Calculated properties

tetragonal HfO2(001) with a tetragonal MoSi2(001) overlayer by r2SCAN+rVV10 -> shortest nearest-neighbor distance across the interface 1.71 Å, interface dipole potential 0.41 eV
Ir(111)/CdF2(111) interface by r2SCAN+rVV10 with HSE06 band edges -> Schottky barrier height for electrons 0.91 eV
Ca0.5Pb0.5SnO3/SrSnO3 heterojunction, coherently strained to (001)-oriented Ca0.5Pb0.5SnO3 by a dielectric-dependent hybrid + SOC (remark: this method failed a lab check: barrier for electrons) -> ΔE_c (second layer relative to the first layer) -0.307 eV
β-Mn-type Mo3Al2C(100)/4H SiC(10-10) contact by r2SCAN+rVV10 with HSE06 band edges (remark: this method failed a lab check: a barrier's change between two metals on one substrate) -> Schottky barrier height for electrons 1.66 eV, Schottky barrier height for holes 1.48 eV